{"formula": "Na3LiPa2Se6", "sg": "C2/m", "xc": "r2SCAN+rVV10", "volume [Å3/atom]": 25.5}
{"formula": "Ba5PuN4H2", "sg": "Amm2", "xc": "r2SCAN", "volume [Å3/atom]": 23.4}
{"formula": "tetragonal YLi₂SbO", "sg": "No. 123", "xc": "r2SCAN", "volume [Å3/atom]": 17.1}
{"formula": "tetragonal GaNbRh₂", "sg": "No. 123", "xc": "r2SCAN", "volume [Å3/atom]": 14.6}
{"formula": "hexagonal yttrium dialuminide (YAl₂)", "sg": "No. 194", "xc": "r2SCAN", "volume [Å3/atom]": 20.2}
{"formula": "tetragonal Mg₄YCa₃", "sg": "No. 123", "xc": "r2SCAN", "volume [Å3/atom]": 30.4}
{"formula": "cubic Mn₃Cu₃O₈", "sg": "No. 212", "xc": "r2SCAN+U", "volume [Å3/atom]": 10.2}
{"formula": "trigonal Ga₂Cs₂Sb₂O₇", "sg": "No. 164", "xc": "r2SCAN", "volume [Å3/atom]": 20.5}
{"formula": "rhombohedral ScYSeS", "sg": "No. 160", "xc": "r2SCAN", "volume [Å3/atom]": 20.9}
{"formula": "orthorhombic Zr₅Sb₃", "sg": "No. 62", "xc": "r2SCAN", "volume [Å3/atom]": 22.8}
{"formula": "tetragonal ordered SrPd₂Sb₀.₅As₁.₅", "sg": "No. 115", "xc": "r2SCAN", "volume [Å3/atom]": 20.8}
{"formula": "K2Er2PaS6", "sg": "C2/m", "xc": "r2SCAN+rVV10", "volume [Å3/atom]": 27.6}